DFT results

At the MS1 level, CuAuSn [I4/mmm, no. 139] (under uniaxial strain of +1.2% in the [100] direction) shows a density of states within about 0.2 eV of the Fermi level of 0.289 states/eV per atom. At the OFR2 level, V2NiAl2B2 [Cmmm, no. 65] shows a density of states within about 0.2 eV of the Fermi level of 0.623 states/eV per atom. At the N12 level, Sc2InS [R3m, no. 160] shows a density of states within about 0.2 eV of the Fermi level of 0.557 states/eV per atom and a mean Fermi velocity of 3.480 10⁵ m/s. At the MS2 level, TaCu [Pm-3m, no. 221] shows a density of states within about 0.2 eV of the Fermi level of 0.424 states/eV per atom. At the DFT (LDA) level, UAuCu4 [F-43m, no. 216] (under uniaxial strain of +1.6% in the [001] direction) (remark: not the ground state) shows a density of states within about 0.2 eV of the Fermi level of 2.009 states/eV per atom, a spin polarisation near the Fermi level of 84.22 % and a largest spin moment on one atom of 1.274 μB. According to HISS, TaWMo4CuIr [Pmm2, no. 25] (biaxial ε∥ = +3%, (010) plane) (remark: doubtful: the average over energy may be far from the value at the Fermi level itself, and can even change the other way) has a density of states within about 0.2 eV of the Fermi level of 0.539 states/eV per atom. At the DFT-PBEsol level, cubic SrVO3 [Pm-3m, no. 221] (under uniaxial strain of +0.5% in the [110] direction) shows a density of states within about 0.2 eV of the Fermi level of 0.318 states/eV per atom, a spin polarisation near the Fermi level of 10.40 %, an energy relative to the unstrained cell of 0.224 meV/atom and a uniaxial stress, positive in tension of 1.460 GPa. According to SCAN, Fe2AsI [R3m] has a density of states within about 0.2 eV of the Fermi level of 0.454 states/eV per atom, a mean Fermi velocity of 2.397 10⁵ m/s, a spin polarisation near the Fermi level of -36.66 % and a largest spin moment on one atom of 2.843 μB. At the AM05 level, Ru4AgGa5 [P4/mmm] shows a density of states within about 0.2 eV of the Fermi level of 0.611 states/eV per atom. At the DFT-PBEsol level, Sm3InO [Pm-3m, no. 221] shows a density of states within about 0.2 eV of the Fermi level of 4.728 states/eV per atom, a spin polarisation near the Fermi level of 83.51 % and a largest spin moment on one atom of 5.507 μB. According to DFT (r2SCAN), Zr2TiWSi4 [Pm, no. 6] (+2.25% (001) biaxial strain, out-of-plane dimension fixed) has a density of states within about 0.2 eV of the Fermi level of 0.519 states/eV per atom, an energy relative to the unstrained cell of 18.97 meV/atom and a mean in-plane stress, positive in tension of 8.095 GPa. According to optPBE-vdW, A15 Cr3Pt [Pm-3n, no. 223] has a density of states within about 0.2 eV of the Fermi level of 1.491 states/eV per atom. According to BEEF-vdW, MnFe3Co3Pt [Pmm2, no. 25] (biaxial ε∥ = +0.8%, (010) plane) has a density of states within about 0.2 eV of the Fermi level of 0.827 states/eV per atom, a spin polarisation near the Fermi level of -43.71 %, a largest spin moment on one atom of 2.990 μB, an energy relative to the unstrained cell of 1.527 meV/atom and a mean in-plane stress, positive in tension of 2.595 GPa. According to DFT (LDA), La2PdAl [P4/mmm, no. 123] has a density of states within about 0.2 eV of the Fermi level of 0.878 states/eV per atom and a mean Fermi velocity of 4.191 10⁵ m/s. At the DFT (LDA) level, Al2Te3 [C2/c] shows a density of states within about 0.2 eV of the Fermi level of 0.321 states/eV per atom. At the DFT (LDA) level, AlB2-type TaB2 [P6/mmm] (-1% uniaxial strain along [0001]) shows a density of states within about 0.2 eV of the Fermi level of 0.321 states/eV per atom and a mean Fermi velocity of 8.951 10⁵ m/s.